Pb on Si's site at the intrinsic stacking fault on (111) in SiC [F-43m] (charge 0, relative to its site in the bulk) was studied in HSE06 on r²SCAN geometries (VASP) (remark: not checked against measurements), where its relative energy of the site with local hexagonal stacking 0.3 Å from the fault midplane on the cation-face side equals -0.012 eV and its relative energy of the site in a hexagonally stacked layer 2.2 Å from the fault centre towards the anion-terminated face equals -0.042 eV.

Within r²SCAN (VASP), interstitial chromium at an intrinsic stacking fault on the (111) plane of germanium (Ge) [Fd-3m, no. 227] (q = +1, with respect to the lowest-energy site in the bulk) (remark: not checked against measurements) is found to have a site energy at 0.0 Å from the fault center with 6 Ge neighbors of 0.234 eV, a site energy at 1.6 Å from the fault center with 6 Ge neighbors of -0.086 eV, a site energy at 1.6 Å from the fault center with 2 Ge neighbors of 0.249 eV, a site energy at 4.5 Å from the fault center with 4 Ge neighbors of -0.026 eV, a site energy at 5.3 Å from the fault center with 4 Ge neighbors of -0.005 eV and a site energy at 11.1 Å from the fault center with 4 Ge neighbors of 0.002 eV.

Na in an interstitial site at the coherent twin boundary with (111) twin plane in elemental silicon (Si) [Fd-3m, no. 227] (q = +1, with respect to the lowest-energy site in the bulk) was studied in PBEsol on rescaled r²SCAN geometries (VASP) (remark: not checked against measurements), where its site energy at 0.0 Å from the fault center with 6 Si neighbors equals -0.693 eV.

Within r²SCAN (VASP), Pb replacing Al at the coherent twin interface with (111) twin plane in aluminium (Al) [Fm-3m, no. 225] (referenced to the corresponding site in the bulk crystal) (remark: not checked against measurements) is found to have a site energy at 0.0 Å from the fault center (hexagonal stacking) of -0.118 eV, an E_seg (cubic stacking, 2.3 Å from the fault midplane) of -0.007 eV, an E_seg (cubic stacking, 4.6 Å from the fault midplane) of -0.008 eV and an E_seg (cubic stacking, 6.9 Å from the fault midplane) of -0.007 eV.